Calculated properties

With LAK on r2SCAN geometries, we obtain for a Ga atom (neighbours O at 1.79, 1.83 and 1.93 Å; nearest metal Zn at 2.82 Å; 1.78 Å from the defect) with the most spin in its sphere at an O vacancy (charge +1; the missing O was bonded to 1 Ga and 2 Zn; nearest metals Ga at 1.8 Å, Zn at 1.8 Å, Zn at 1.8 Å, Zn at 3.1 Å and Zn at 3.4 Å) in amorphous ternary oxide containing gallium and zinc in a mole ratio of 1 to 5 (remark: a learned potential made the glass; this form is never the stable one in HSE06) a local s spin magnetization inside the PAW sphere of 0.053 electrons, a l = 1 projected spin population in the atom's PAW augmentation sphere of 0.066 electrons and an on-site d spin population (PAW sphere) of 0.012 electrons.
Calculations on TiCl4 adsorbed on bare Co(0001) (coverage 1.19 per nm², intact) with r2SCAN+rVV10 yield a length of the shortest adsorbate-to-surface Cl-Co bond of 2.42 Å, a length of the shortest adsorbate-to-surface Ti-Co bond of 2.13 Å and a largest change in titanium-chlorine bond length on adsorption of 0.340 Å.
With ωB97M-V//ωB97X-D3(BJ), we obtain for the gas-phase dissociative ionization e⁻ + Al(CH2SiMe3)Cl2 → AlCl2 + CH2SiMe3⁺ (rearranged) + 2 e⁻ (remark: not checked against measurements) a thermodynamic threshold energy at 0 K of 10.10 eV.
With HSE06 hybrid DFT, we obtain for Ru on Mo's site in free-standing monolayer 2H-MoS2 (remark: a hybrid suits the metal reservoir poorly; not checked against measurements) a defect formation energy in the neutral charge state, with chemical potentials set by hcp Ru and bcc Mo of 2.83 eV.
Calculations on a Ga atom (bonded to 6 O at 1.82 to 2.18 Å; 2.2 Å into the β-Ga2O3 from the interface) in a stack of a-SiO2/β-Ga2O3(010) with HSE06 hybrid DFT (remark: one small model of the interface) yield a ground-state intrinsic atomic orbital charge q_IAO of Ga of 1.14 e.
Calculations on gaseous ZnCl(NH2) (name: amidochlorozinc) with ωB97X-D3(BJ) yield a Hirshfeld atomic charge of Zn of 0.55 e, a Hirshfeld atomic charge of Cl of -0.31 e and a Hirshfeld group charge q(NH2) of the amido ligand of -0.24 e.
Calculations on F_C in 3C-CSi (F-43m) (q = +3, without phonon-carrier scattering) with r2SCAN + T-matrix and Boltzmann transport (remark: this method missed its lab check on dopants that give free carriers; the defect's scattering is probably a little low; rough, as it's largely extrapolated to long waves; rough, as a distortion around the defect is nearly unstable) yield a κL at 300 K with 1 × 10²¹ defects/cm³ of 76.3 W/m-K.
With HSE06 on r2SCAN geometries, we obtain for an O atom (bonded to 3 In and 1 Zn; 3.94 Å from the defect) at an O vacancy (charge 0; the missing O was bonded to 2 In, 1 Ga and 1 Zn; nearest metals Ga at 1.7 Å, In at 2.0 Å, In at 2.2 Å, Zn at 2.2 Å and Zn at 3.1 Å) in amorphous In-Ga-Zn-O (In:Ga:Zn = 2:1:1) (remark: such values missed their lab check; a learned potential made the glass; it may ionize in a larger cell) a ¹⁷O NMR quadrupolar coupling parameter C_Q of -1.67 MHz.
With ωB97M-V//ωB97X-D3(BJ), we obtain for the reaction PdOCl(g) → PdCl(g) + O(g) (remark: not checked against measurements; unsure, as CCSD(T) disagrees) an energy required to break the bond at T = 0 K of 2.20 eV.
Calculations on polar orthorhombic (Pca21) Hf0.5Zr0.5O2 with Ge on 6.25% of the cation sites and uncompensated vacancies on 3.12% of the O sites (stress-free, one quasi-random Hf15Zr15Ge2O62 cell, single domain, axis 1 the long one and 3 along the polarization as counted from fluorite) with r2SCAN+rVV10 (remark: not checked against measurements) yield a second-order elastic constant C11 of 317 GPa, a second-order elastic constant C22 of 334 GPa, a second-order elastic constant C33 of 315 GPa, a second-order elastic constant C23 of 91 GPa, a second-order elastic constant C13 of 69 GPa and a second-order elastic constant C12 of 104 GPa.
Calculations on the gas-phase reaction BH2OH → BHO + H2 with transition-state theory on r2SCAN-D4//PBE0-D3(BJ) with Lindemann falloff (remark: the same calculation in ωB97M-V missed its lab check on main-group rates) yield a common logarithm of the gas-phase rate coefficient in s⁻¹ at 300 °C, N2 pressure 100 Pa of -8.2.
With scalar-relativistic Hartree-Fock, we obtain for an isolated neutral Ti–Sb atom pair (lowest electronic state found, head-on collision, vs. center-of-mass energy) (remark: not checked against measurements) a distance of closest approach r0 at E = 1000 eV of 0.610 Å and a distance of closest approach r0 at E = 3000 eV of 0.4233 Å.